mBEEF gives a (010)-oriented Ga3BNAs3 surface (Cm, no. 8) (d_slab = 9.1 Å) an ionization potential (IP) of 5.26 eV. r2SCAN predicts that Ti10Zn8AlGa (I4/mmm, no. 139) has a D(E) averaged from about 0.4 eV below to about 0.4 eV above E_F of 0.898 states/eV per atom and an E_mix (ref. Ti5Zn4Al and Ti5Zn4Ga, both P4/mmm) of 17.05 meV/atom. LDA predicts that a (100)-oriented D022 vanadium trialuminide surface (d_slab = 3.7 Å) (remark: doubtful: it includes the strain energy of another functional's geometry) has a specific surface energy of 2.27 J m⁻². PBEsol+D3(BJ) gives F-site O (OF) in K3H2F (Immm, no. 71) (site fraction 1/5) (remark: doubtful: it includes the strain energy of another functional's geometry) a substitutional energy of 4.25 eV. PBEsol gives Zr-site Ta (TaZr) in Zr2RuPt3Si4 (P-4m2, no. 115) (site fraction 1/8) a substitutional energy of 1.86 eV. WC gives S-site Se (SeS) in Y2TeS (P6_3/mmc, no. 194) (site fraction 1/8) a D(E) averaged from about 0.4 eV below to about 0.4 eV above E_F of 0.341 states/eV per atom. r2SCAN gives Se-site P (PSe) (site 2 of 3) in Ba2GeSe4 (P2_1/m, no. 11) (site fraction 1/16) a net spin magnetization integrated over the cell of 0.999 Bohr magnetons and a max. atomic spin moment m_s of 0.335 Bohr magnetons. r2SCAN predicts that a neutral Cs-on-Rb antisite (next to 4 As, 2 Cs, 4 Cu and 4 Rb) in CsRb3Cu2As2 (Pm) (32-atom cell) has an average outward displacement of the defect's nearest neighbors of 0.025 angstrom and a maximum atomic displacement in the host lattice of 0.110 angstrom. optB88-vdW gives Ti2Cd (C2/m, no. 12) a D(E) averaged from about 0.4 eV below to about 0.4 eV above E_F of 0.790 states/eV per atom. HSE06 predicts that a two-dimensional crystal of VSnPt2Se8 (C2/m, no. 12) (N = 2 layers) has a max. atomic spin moment m_s of 1.359 Bohr magnetons. HSE06 gives Co-site Ru (RuCo) in TaMnCoGa (F-43m, no. 216) (site fraction 1/8) (remark: doubtful: it includes the strain energy of another functional's geometry) a substitutional energy of -0.38 eV. EV93 gives Ni-site Ga (GaNi) in nickel tantalate (NiTa2O6) (P4_2/mnm, no. 136) (site fraction 1/4) a net spin magnetization integrated over the cell of 5.004 Bohr magnetons and a max. atomic spin moment m_s of 1.449 Bohr magnetons. PBEsol gives a neutral vacancy on the Ba sublattice (VBa) in BaPd4B (Pnma, no. 62) (24 atoms per supercell, pure elements as reference) a defect formation enthalpy ΔH_f of 3.75 eV. HSE06 gives Rb2NaLaF6 (I4/m) a calculated minimum vertical band gap of 8.546 eV. r2SCAN predicts that a neutral vacancy on the Pd sublattice (VPd) in BaPdGe2 (R-3m, no. 166) (periodic cell with 52 atoms) has a D(E) averaged from about 0.4 eV below to about 0.4 eV above E_F of 0.315 states/eV per atom. PET-OMAD-S (machine-learned potential) predicts that a neutral N vacancy (site 1 of 2) in Zr3W3N4 (C2) (30-atom cell, from the pure elements) has a defect formation enthalpy ΔH_f of 2.51 eV. PBEsol predicts that the (001) surface of La3Ni3Ge2 (Cmcm) (7.9 Å film) has a specific surface energy of 1.21 J m⁻². PBEsol gives the (110) surface of Mg2Zn3Ga4 (Fmmm) (4.4 Å film) (remark: doubtful: the cells may differ in a second way, such as a distortion that only some of them made, so their differences needn't come from the stated change) a workfunction of 4.14 eV. HSE06 predicts that a (10-11)-oriented CsNa2Bi surface (P-3m1, no. 164) (d_slab = 8.9 Å) has a calculated minimum vertical band gap of 0.488 eV. DD-r²SCANH predicts that a neutral O vacancy (2-fold site) in NaFeGe2O6 (C2/c) (40-atom cell) (remark: not the ground state) has a calculated widest band gap in the vicinity of the Fermi level of 3.293 eV, a calculated electronic gap between occupied and empty levels of 3.293 eV, a net spin magnetization integrated over the cell of 20 Bohr magnetons and a max. atomic spin moment m_s of 4.225 Bohr magnetons. r2SCAN gives BaCaTiSe4 (P2_1/m, no. 11) an E_form of -1.88 eV/atom. r2SCAN gives Si-site Ga (GaSi) in Zr2MoSi2 (P4/mbm, no. 127) (site fraction 1/12) a D(E) averaged from about 0.4 eV below to about 0.4 eV above E_F of 0.365 states/eV per atom. PBEsol predicts that Hf3ZrSe4H8 (R3m) has an E_form of -0.86 eV/atom. MACE-MPA-0 (machine-learned potential) predicts that Sb substituting for Bi in CaCuBi (P63mc) (1 in 8) has a substitutional energy of -0.57 eV.